At the DFT-HSE06 level, O_i (intralayer) in free-standing monolayer 2H-WSe2 (remark: not checked against measurements) shows a binding energy of the free neutral atom to the sheet (positive if bound) of 2.57 eV.